Simulation summary

At the RPBE-D3//r2SCAN+rVV10 level, CH4 on pristine cubic (zinc-blende) ZnS(110) (not dissociated, surface concentration 0.82E14 cm-2) (remark: the same calculation in r2SCAN+rVV10 missed its lab check) shows an Ead (negative values indicate attraction to the surface) of -0.22 eV.
According to RPBE on r2SCAN+rVV10 geometries, an MFM capacitor at V = 0 (film: Pca21 HfO2 (001), both electrodes: W (110)) (8 cation planes thick, bcc W strained to fit the film, abrupt single-domain model, polarization counted from cubic fluorite, with 1/2 O removed for each outermost cation at its top interface, at the top electrode) (remark: the same calculation in r2SCAN+rVV10 missed its lab check; includes any change in the interface's bonding) has a change in electron Schottky barrier height on polarization reversal (P away from minus toward the electrode) of 0.33 eV.
According to LAK on r2SCAN geometries, an O atom (bonded to 2 In, 1 Ga and 1 Zn; to 1 In, 1 Ga and 1 Zn without the defect; 2.15 Å from the defect) at interstitial H (charge -1; as a hydroxyl; nearest metals Zn at 2.6 Å, Zn at 2.6 Å, In at 2.6 Å, In at 2.6 Å and Ga at 2.7 Å) in amorphous In-Ga-Zn oxide (In:Ga:Zn = 5:1:3) (remark: such values missed their lab check; a learned potential made the glass; metals trap two of the electrons, and in HSE06 such forms are almost never as stable as charge +1; includes a lasting rearrangement of the glass; the sign means little, as η is near 1) has a C_Q (e²qQ/h) of ¹⁷O of -2.80 MHz.
At the rev-vdW-DF2 level, Al[CH3C(NCH3)2](C2H5) adsorbed at the Al-terminated (10-11) facet of Ni2Al3 (Me-amd: N,N'-dimethylacetamidinate) (remark: this method missed its lab check) shows a formation energy referenced to solid Al and gas-phase CH4, NH3 and H2 of 2.54 eV.
According to ωB97M-V/SMD//B3LYP-D4, the acid-assisted hydrolytic rupture of the Si–Br bond in Si(SiH3)3–Br (a cluster mimicking halogen-etched silicon) by the H3O⁺ ion in aqueous media (no additional explicit waters, 1 M etchant, direct pathway without adduct formation) (remark: this method missed its lab check; with so few waters the separated reactants lie too high, so the etchant seems too reactive) has an electronic energy of the reactant complex relative to the isolated reactants of -10.5 kJ/mol, an electronic energy of the transition state relative to the separated reactants, Si-O forms, Si-Br breaks and H transfer of 165.1 kJ/mol and a product complex (PC) electronic energy relative to infinitely separated reactants of 47.1 kJ/mol.
At the HSE level, H interstitial in an amorphous Sn-Zn mixed oxide (Sn:Zn = 1:1 by moles of metal) (EF − E_CBM = 0, Δμ = 0 with respect to ½H2) (remark: a learned potential made the glass; not checked against measurements) shows a standard deviation of the formation energy over sites, charge state +1 of 0.17 eV and a standard deviation of E_form across sites for q = -1 (only the hydride included at q = -1) of 0.28 eV.
According to optB88-vdW//rev-vdW-DF2, the dissociation step SiH3CH3(a) → CH3(a) + SiH3(a) on the Si-terminated NbSi2(10-12) slab with extra Si preadsorbed at an areal density of 13.7 nm⁻² (1.53 nm² of surface per periodic cell) (remark: the same calculation in rev-vdW-DF2 missed its lab check on clean surfaces' barriers; the surface itself rearranges; the layer rearranges into a higher form than its reference, and a lower one may exist; the layer has a lower arrangement that the search missed) has a reverse Ea relative to isolated adsorbed products of 2.69 eV.
At the binary-encounter-Bethe (BEB) theory on Hartree-Fock orbitals with an ωB97M-V threshold level, gaseous Ga(allyl)2 (name: bis(allyl)gallium) (remark: this method missed its lab check) shows a total electron-impact ionization cross section at the peak of 18.3 Å².
According to r²SCAN, an O atom (bonded to 1 Ga and 3 Zn; to 1 Ga and 2 Zn without the defect; 3.98 Å from the defect) at interstitial H (charge +1; as a hydroxyl; nearest metals Zn at 2.3 Å, Zn at 2.4 Å, Zn at 2.5 Å, Zn at 2.6 Å and In at 2.8 Å) in amorphous mixed oxide of indium, gallium and zinc in the atomic proportions 1:3:6 (remark: not checked against measurements; a learned potential made the glass; includes a lasting rearrangement of the glass; without the cell's charged background, about 0.2 eV higher per unit of positive charge; with the core hole its sign may differ) has an initial-state ΔBE(O 1s) vs. the O mean in the defect-free film of 0.78 eV and an initial-state ΔBE(O 1s) vs. the same atom without the defect of 0.89 eV.
At the harmonic transition-state theory on optB88-vdW//rev-vdW-DF2 level, the reaction Al(N(CH3)2)(dmap)* → Al(N(CH3)2)* + dmap* on Al/Cu-terminated η2-CuAl(001) (axes b < c < a) (dmap: 1-dimethylamino-2-propoxide) (remark: the same calculation in rev-vdW-DF2 missed its lab check on barriers) shows a log₁₀ of the forward rate constant kf (s⁻¹) at 200 °C of -4.7, a log₁₀ of the forward rate constant kf (s⁻¹) at 300 °C of -1.3, a log₁₀ of the forward rate constant kf (s⁻¹) at 400 °C of 1.0 and a log10(k_rev/s⁻¹) at 300 °C, per site at unit coverages of 1.5.
At the HSE06 on r2SCAN geometries level, an O atom (bonded to 3 In; 3.32 Å from the defect) at an O vacancy with one H 2.3 Å away (charge -1; as H on metal; the missing O was bonded to 1 In and 3 Zn; the metals nearest to the vacant site are In at 1.9 Å, Zn at 2.0 Å, Zn at 2.2 Å, Zn at 2.2 Å and In at 3.0 Å) in amorphous In-Zn mixed oxide with a molar In-to-Zn ratio of 1:1 (remark: such values missed their lab check; a learned potential made the glass; it may ionize in a larger cell; metals trap two of the electrons, and in HSE06 such forms are almost never as stable as charge +1) shows a C_Q (e²qQ/h) of ¹⁷O of 2.93 MHz.
At the r2SCAN molecular dynamics level, the recoil ejection of AlCl from the surface of surface obtained by adding 7.3 Cl atoms per nm² to bare Al(111) (kick along the outward normal to the group fragment of 1 Al and 1 Cl as a whole with ligands that it shared with its neighbours, which has 8 Al-Al and 1 Cl-Al bonds to the surface and whose Al lies 5.72 Å below the highest atom, 0.83 nm² cell at 0 K, one trajectory after a recoil of 3.503 eV) shows a kinetic energy of the fragment of 1 Al and 1 Cl along the normal (at 171.07 fs) of 0.41 eV, a kinetic energy of the fragment of 1 Al and 1 Cl along the normal (at 221.72 fs) of 0.23 eV, a kinetic energy of the fragment of 1 Al and 1 Cl along the normal (at 284.05 fs) of 0.20 eV and a kinetic energy of the fragment of 1 Al and 1 Cl along the normal (at 346.38 fs) of 0.19 eV.
According to r2SCAN on HSE06 geometries, a nearest-neighbor Y_Hf–Zr_Hf pair in HfO2 (hafnium oxide) in Pca2_1 (charge 0, spin 1/2, about C1 symmetry, nucleus: Y with 7 O at 2.15 to 2.43 Å, part of the defect, 4.67 Å from the atom with the most spin) (remark: the electron may be partly the host's own) has a spin density integrated over the atom's Voronoi cell of 0.003 electrons.
According to HSE06 on r2SCAN+rVV10 geometries, polar orthorhombic (Pca21) ZrO2 with V on 6.25% of the cation sites and N on 3.12% of the anion sites (zero external stress, single Zr30V2O62N2 SQS cell, concerted ferroelectric switching by O migration across the cation layers via Pbcm) (remark: not checked against measurements) has a barrier height for polarization switching of 156.6 meV per formula unit.
According to r2SCAN+rVV10//rev-vdW-DF2, the reaction Si3H8* → SiH3SiHSiH3* + H* on Si-terminated Mo3Si(110) precovered with 3.0 CO per nm² (1.35 nm² of surface per periodic cell) (remark: not checked against measurements; it may split as it lands; an adsorbate has partly split) has a ΔrE for separately adsorbed species of -0.31 eV.
According to r2SCAN+rVV10, the reaction O-SiHCl2* + H2 → O-SiH2Cl* + HCl (co-reactant's ligand exchange; following O-H* + SiHCl3 → O-SiHCl2* + HCl; the grafted Si is bonded to one O of the surface) on α-cristobalite SiO2(101) with 4.9 single silanols per nm² (1.63 nm² cell) has a highest occupied orbital energy E_HOMO of the unreacted slab (vacuum level at zero) of -8.08 eV, a slab LUMO energy relative to vacuum before the reaction step of -1.37 eV and a change in outward electric dipole moment per cell on forming the activated complex from the unreacted surface of 0.13 e Å.